formula, space group, system, functional, result
Ti7GaN2, Fm-3m, -, GGA-PBEsol, lowest zone-centre optic mode frequency (negative when imaginary) 76.67 1/cm
hcp Ti, -, +4.5% shear deformation between [0001] and [11-20], GFN1-xTB (tight binding), E_strain 5.215 meV atom⁻¹; shear stress τ 2.064 GPa